With LAK ΔSCF on r2SCAN geometries, we obtain for an In atom (with a share of the trapped electrons; neighbours O at 2.17, 2.25 and 2.48 Å; nearest metal Zn at 2.65 Å; 3.49 Å from the defect) at interstitial H (charge -1; as a hydroxyl; nearest metals Ga at 2.5 Å, Zn at 2.6 Å, Zn at 2.7 Å, In at 2.7 Å and Zn at 2.8 Å) in InGaZnO4 (amorphous, quench rate = 270 K/ps) (remark: not checked against measurements; a learned potential made the glass; it may ionize in a larger cell; metals trap two of the electrons, and in HSE06 such forms are almost never as stable as charge +1; includes a lasting rearrangement of the glass; without the cell's charged background, about 0.2 eV higher per unit of positive charge) an In 3d chemical shift in binding energy, referenced to the average of all In sites in the defect-free film of -0.24 eV.